Calculated properties

| Compound | Space group | Functional | Result |
|---|---|---|---|
| LaCuO3 | P21/c | HSE06 | calculated band gap 2.68 eV |
| CaPt2ZnGa | I-4m2 | r²SCAN | interband ε2 (0.5 eV) 45; interband ε2 (0.75 eV) 32; interband ε2 (1 eV) 28; interband ε2 (1.25 eV) 23; interband ε2 (1.5 eV) 15; interband ε2 (2 eV) 13 |
| Ti4V2Al3N3 | C2/c | r²SCAN | mean Bader charge (Ti) 1.38 e; mean Bader charge (V) 0.90 e; mean Bader charge (Al) -0.63 e; mean Bader charge (N) -1.81 e |
| MoO2(TeO3) | P21/c | r2SCAN+rVV10 | hole density of states mass 3.1 m_e; effective density of valence states at 300 K 1.4e+20 per cm³; distance to the next valence band 0.05 eV |
| LaAuTe2 | Pbcm | r2SCAN+rVV10 | nearest neighbours (Au–Te) 2.68 Å; nearest neighbours (La–Te) 3.24 Å |
| PbSe2 | Pa-3 | r2SCAN+rVV10 | mean Bader basin volume (Pb) 26.8 Å³; mean Bader basin volume (Se) 32.8 Å³ |
| CsMgAsO4 | R-3 | r²SCAN | energy above hull 0.0 meV/atom; cohesive energy 4.51 eV/atom; density 4.20 g/cm³ |
| Y2Ag2SeS3 | Cm | r2SCAN shifted to the HSE06 gap | refractive index at long wavelengths 2.61; electronic permittivity 6.83; refractive index at 589 nm 2.84; birefringence at long wavelengths 0.096; birefringence at 589 nm 0.089; onset of direct absorption at 1 per μm 2.62 eV |
| CaAc3Mn4O12 | Amm2 | r2SCAN+U | magnetisation 0.72 T; spin polarisation at Fermi level 100 % |
| ScHfRuCu | P4mm | r²SCAN | unscreened plasma energy of free electrons 5.00 eV; least unscreened plasma energy over polarisations 4.63 eV; lowest plasmon 13.09 eV; sunlight absorbed by an opaque piece 47 %; daylight through a 10 nm film 28 %; width of hyperbolic range 0.00 eV |
| K2BiAlTe4 | I-42m | r2SCAN with spin–orbit coupling | valence spin splitting 4 meV; conduction spin splitting 180 meV |
| RbVO3 | Pbcm | r²SCAN | elastic constant (C11) 36.1 GPa; elastic constant (C12) 21.1 GPa; elastic constant (C13) 21.8 GPa; elastic constant (C22) 41.4 GPa; elastic constant (C23) 16.5 GPa; elastic constant (C33) 78.2 GPa |